Calculated properties

1. amorphous multicomponent oxide with In, Ga and Zn cations in a mole ratio of 2:1:2, Zn atom (neighbours O at 1.97, 2.01 and 2.03 Å; H at 1.61 Å; nearest metal Ga at 3.05 Å; 1.61 Å from the defect) at an O vacancy holding two H (charge +2; as one H on metal and a hydroxyl; the missing O was bonded to 2 In, 1 Ga and 1 Zn; nearest metals Zn at 1.9 Å, In at 2.2 Å, Ga at 2.4 Å, In at 2.6 Å and Zn at 3.2 Å): HSE06 on r²SCAN geometries (remark: such values missed their lab check; a learned potential made the glass) ⁶⁷Zn quadrupolar coupling constant C_Q -20.0 MHz, EFG asymmetry parameter η 0.83
2. an extra Re atom in amorphous Ta2N, relaxed from the largest voids, mean over sites: PBEsol on r²SCAN geometries (remark: the same calculation in r2SCAN missed its lab check; a learned potential made the glass; a lower path may be missing; single hops understate the barrier to diffusion) lowest single-hop migration barrier 1.98 eV, solution energy at the transition state of the lowest-barrier hop (bulk Re reference) 2.38 eV
3. In at the Σ5 (210)[001] symmetric tilt grain boundary in fcc Cu, substituting on the most open Cu site, one solute atom per 0.86 nm²: r2SCAN (remark: this method missed its lab check) energy change on moving the solute from a substitutional site in bulk Cu to the segregation site -0.85 eV
4. unsupported 8-cation-layer HfO2 (110) slab cleaved from the monoclinic P21/c phase, 1 substitutional (NH)_O per 38 Å² of each surface: r²SCAN+rVV10 (remark: not checked against measurements) surface energy (mean of both faces, relative to the crystal and free NH3 and H2O at 0 K) 2.4 J m⁻², ΔE vs. bulk m-phase (P21/c) and free NH3 and H2O at 0 K 705.7 meV per cation, substitution energy relative to the clean slab, per O replaced by NH, with NH3 as reactant and H2O as by-product (negative if exothermic) 1.153 eV
5. the gas-phase reaction MoCl5(NH2Me) → MoCl5 + MeNH2: ωB97M(2)//PBE0-D3(BJ) (remark: this method missed its lab check) bond dissociation energy at 298 K (as an enthalpy) 124.9 kJ mol⁻¹
6. amorphous SiO2 with 4.1 OH/nm², MoO2Cl2 adsorbed on a full inhibitor layer of HCOOH (bound by HCOOH + OH* → CHO2* + H2O; 4.1 per nm²), 1.45 nm² surface unit cell: transition-state theory on HSE06-D3(BJ)//r²SCAN+rVV10 (remark: not checked against measurements; one patch of a glass that a learned potential made; the slab has a lower form; with estimated vibrations) Arrhenius desorption activation energy of the intact molecule at 400 °C 0.85 eV, lg(k_des/s⁻¹), molecular desorption, T = 250 °C 8.2, lg(k_des/s⁻¹), molecular desorption, T = 400 °C 10.1, lg(k_des/s⁻¹), molecular desorption, T = 550 °C 11.2
7. bare (001) face of tetragonal-phase SrTiO3, terminated by a SrO plane, etch step Br2(g) → Br (on 1 O and 2 Sr) + Br (on 2 Sr) (Br2 breaking its Br-Br bond), surface unit cell of 1.21 nm²: r²SCAN+rVV10 ZPE correction to E_a, referenced to the start of the path 0.00 eV, ΔZPE‡ (separated reactants → TS) 0.01 eV, zero-point energy correction to the reaction energy, from separated reactants to product 0.02 eV
8. low-density a-InGaZnO4 (ρ = 5.53 g/cm³), O atom (of a hydroxyl; neighbours Ga at 1.95 Å (which has 4 O), Ga at 2.17 Å (5 O), Zn at 2.20 Å (5 O); H at 0.976 Å; 0.98 Å from the defect) at interstitial H (charge +1; as a hydroxyl; nearest metals Ga at 2.4 Å, Ga at 2.6 Å, Zn at 2.6 Å, Zn at 2.9 Å and Ga at 3.0 Å): r²SCAN ΔSCF (remark: a learned potential made the glass; without the cell's charged background, about 0.2 eV higher per unit of positive charge) O 1s core-level shift (CLS) from the mean O binding energy in the pristine film 2.11 eV
9. amorphous WO3 with 4.1 OH per nm² (a model of tungsten's native oxide), carrying the product of Mo(CO)6 → Mo(CO)5* + CO, H2 adsorbed, 1.46 nm² surface unit cell: transition-state theory on r²SCAN+rVV10 (remark: not checked against measurements; one patch of a glass that a learned potential made; the precursor's own reaction is doubtful) Arrhenius desorption activation energy of the intact molecule at 250 °C 0.01 eV, log₁₀ of the Arrhenius prefactor for desorption of the intact molecule, in s⁻¹, at 250 °C 12.8, lg(k_des/s⁻¹), molecular desorption, T = 150 °C 12.7, lg(k_des/s⁻¹), molecular desorption, T = 250 °C 12.7, lg(k_des/s⁻¹), molecular desorption, T = 350 °C 12.7, lg(k_des/s⁻¹), molecular desorption, T = 450 °C 12.7
10. uncovered (111) face of iridium, Cl atom (in ClP; bonded to P) of reacted PCl3 (split into ClP (on Ir) and 2 × Cl (on Ir)), adsorbed at an areal density of 0.98/nm²: r²SCAN ΔSCF on r²SCAN+rVV10 geometries (remark: not checked against measurements; other products may be lower) ΔE_B(Cl 2p3/2) relative to P-bonded Cl in PCl3 gas with the surface's pre-adsorption work function added -1.98 eV, initial-state contribution to the Cl 2p3/2 core-level shift relative to Cl bonded to P in gas-phase PCl3, with the work function of the adsorbate-free surface added 0.74 eV, final-state contribution to the Cl 2p3/2 core-level shift relative to Cl bonded to P in gas-phase PCl3, with the work function of the adsorbate-free surface added -2.72 eV
11. SiCl4 adsorbed on the chlorine-terminated Si0.5Ge0.5(100) surface with a (2×1) dimer reconstruction and a single Cl on each dimer atom, molecular adsorbate, areal density 0.82 nm⁻²: r²SCAN+rVV10 (remark: one random arrangement of the alloy) shortest adsorbate-surface Cl···Cl contact (non-bonded) 3.60 Å, largest change in d(Si–Cl) from the free to the adsorbed molecule 0.003 Å
12. P21/c HfO2 with 9.38% of the cations replaced by Cd, charge-balanced by O vacancies at 4.69% site concentration, fully relaxed Hf29Cd3O61 supercell, one special quasi-random structure: r2SCAN (remark: not checked against measurements) mean optical dielectric constant 4.48
13. amorphous In-Ga-Zn oxide (In:Ga:Zn = 2:2:1), O atom (bonded to 3 In and 1 Zn; 3.22 Å from the defect) at interstitial H (charge +1; as a hydroxyl; nearest metals Zn at 2.5 Å, Zn at 2.6 Å, Ga at 2.7 Å, In at 2.7 Å and In at 2.9 Å): r2SCAN (remark: not checked against measurements; a learned potential made the glass; without the cell's charged background, about 0.2 eV higher per unit of positive charge; with the core hole its sign may differ) initial-state O 1s core-level binding energy shift relative to the O average in the defect-free film 0.34 eV, change in the atom's initial-state O 1s binding energy on introducing the defect 0.39 eV
14. a-HfO2/a-In2O3 stack, In atom (bonded to 5 O at 2.09 to 2.19 Å; 2.6 Å from the defect's centre; 2.4 Å into the amorphous In2O3 from the interface) at an O vacancy with added 2 H (charge +4; 2.1 Å into the amorphous In2O3 from the interface) in a stack: r²SCAN ΔSCF on HSE06 geometries (remark: atoms' shifts narrowly missed their lab check; one small model of the interface; the passivant doesn't stay bonded at the defect) In 3d core-level shift relative to the same atom in the defect-free structure 0.78 eV
15. β-Si3N4, C(N)–O(i) complex, charge +2, spin 1/2, on the N site with 3 Si at a mean 1.73 Å, about C1 symmetry, nucleus: N with 3 Si at 1.70 to 1.77 Å, 2.87 Å from the atom with the most spin: HSE06 ¹⁴N isotropic hyperfine coupling constant 7.23 MHz, dipolar hyperfine coupling T of ¹⁴N (A∥ = A_iso + 2T) 1.83 MHz, ¹⁴N NQCC -2.20 MHz, EFG asymmetry parameter η 0.18, spin density integrated over the atom's Voronoi cell 0.035 electrons, s-projected spin magnetization within the atom's PAW sphere 0.003 electrons
16. CH3CCH adsorbed on Al/Ir-terminated IrAl(110): r²SCAN+rVV10//rev-vdW-DF2 (remark: the same calculation in rev-vdW-DF2 missed its lab check on binding energies) Gibbs adsorption energy within the harmonic approximation at 200 °C and 10 Pa -1.68 eV, Gibbs adsorption energy within the harmonic approximation at 300 °C and 10 Pa -1.41 eV, Gibbs adsorption energy within the harmonic approximation at 400 °C and 10 Pa -1.14 eV